Computed values

Within SevenNet-l3i5 (machine-learned potential), Sn$_2$Si$_4$C$_5$Ge (space group Cm, No. 8) is found to have a G$_{Hill}$ of 71.12 GPa, a Hill-averaged Young's modulus of 181.7 GPa, a ν (Hill average) of 0.277 and a calculated Vickers hardness (empirical relation) of 10.74 GPa. The (10-10) surface of Nb2AlC MAX phase (space group P63/mmc) (10.8 Å film) was studied in MACE-MPA-0 (machine-learned potential), where its surface energy σ equals 2.56 J/m^2. The (100) surface of CaRuO3 (space group Pnma) (8.3 Å film) was studied in PBEsol, where its net spin moment equals 0.32 μB/atom. Ag$_5$CuSn$_2$ (space group Pmm2, No. 25) was studied in r2SCAN, where its mean density of states in a window of roughly ±0.4 eV centred on E$_F$ equals 0.249 states/eV per atom. Within LDA, ScAlN2 (space group R-3m) (remark: doubtful: it includes the strain energy of another functional's geometry) is found to have an enthalpy of formation of -1.96 eV/atom. Within PBEsol, the (10-10) surface of wurtzite GaP (space group P63mc) (10.0 Å film) is found to have an average nearest-neighbor distance of 2.311 Å, a z$_{max}$ − z$_{min}$ of the slab's atomic positions of 8.181 Å and a smallest interatomic separation of 2.249 Å. Within BLYP, Li replacing Ni in rutile NiF$_2$ (on 1 of 8 sublattice sites) (remark: not the ground state; doubtful: it includes the strain energy of another functional's geometry) is found to have a substitution energy E$_{sub}$ of -2.73 eV. TiNbAlC (space group P63mc) was studied in PBE, where its frequency of the lowest Γ-point optical mode (negative values denote imaginary frequencies) equals 86.04 cm-1. Within PBEsol, a (111)-oriented Ag$_3$Pt surface (space group Pm$\bar{3}$m, No. 221) (9.3 Å thin film) (remark: doubtful) is found to have a mean density of states in a window of roughly ±0.2 eV centred on E$_F$ of 0.382 states/eV per atom. Within MACE-MPA-0+D3(BJ) (machine-learned potential), a sheet of NiBr2 (space group R-3m) (1 layer) is found to have an enthalpy of formation of -0.56 eV/atom. Within PBEsol, a (101)-oriented BaCo$_2$As$_2$ surface (space group I4/mmm, No. 139) (7.4 Å thin film) is found to have a work function of 3.76 eV. Cd$_2$V$_2$O$_7$ (space group C2/m, No. 12) was studied in PBE (remark: doubtful), where its β (conventional cell) equals 103.8 degrees. a (10$\bar{1}$0)-oriented ordered Ga$_{0.5}$Al$_{0.5}$ surface (space group R$\bar{3}$m, No. 166) (5.0 Å thin film) was studied in PET-OMat-S (machine-learned potential), where its surface energy σ equals 0.59 J/m^2. Within LDA, PdSe2 (space group Pa-3) is found to have an enthalpy of formation of -0.31 eV/atom. Within PBEsol, CsCl-type TlI (space group Pm$\bar{3}$m, No. 221) is found to have an enthalpy of formation of -0.72 eV/atom. Experimentally, TlI (Cmcm) has a formation enthalpy of -29.7 kcal/mol (298 K). The (001) surface of Zr2N (space group P42/mnm) (8.2 Å film) was studied in PBEsol, where its average nearest-neighbor distance equals 2.160 Å, its z$_{max}$ − z$_{min}$ of the slab's atomic positions equals 6.335 Å and its smallest interatomic separation equals 2.072 Å. Within SevenNet-0 (machine-learned potential), CeNi$_2$GaP (space group Fmm2, No. 42) is found to have an atomic volume of 15.6 A^3/atom. Within PBE, a (100)-oriented Ti$_2$PtPdSi$_2$ surface (space group Pmn2$_1$, No. 31) (5.7 Å thin film) is found to have a surface energy σ of 2.19 J/m^2. Mn replacing Fe (12-fold site) in Fe$_2$As (space group P4/nmm, No. 129) (on 1 of 16 sublattice sites) was studied in r2SCAN (remark: doubtful: it includes the strain energy of another functional's geometry), where its substitution energy E$_{sub}$ equals -0.24 eV. A neutral vacancy on the S sublattice (site 6 of 8) in NbWMo$_2$S$_8$ (space group P1, No. 1) (24-atom simulation cell) was studied in r2SCAN+D3(BJ), where its mean density of states in a window of roughly ±0.4 eV centred on E$_F$ equals 0.228 states/eV per atom. Within MACE-MPA-0+D3(BJ) (machine-learned potential), ordered Hf$_{0.5}$Zr$_{0.5}$O$_2$ (space group Pc, No. 7) is found to have an enthalpy of formation of -3.68 eV/atom. Within PET-MAD-S 1.6 (machine-learned potential), ordered AlP$_{0.5}$As$_{0.5}$ (space group P3m1, No. 156) is found to have an enthalpy of formation of -0.66 eV/atom. a (001)-oriented ReSTe surface (space group F$\bar{4}$3m, No. 216) (10.0 Å thin film) was studied in PBE, where its work function equals 4.58 eV. Within PBEsol, a (010)-oriented ordered BiSbSe$_{1.5}$Te$_{1.5}$ surface (space group C2/m, No. 12) (4.2 Å thin film) is found to have an E$_{vac}$ − E$_{CBM}$ of 3.49 eV.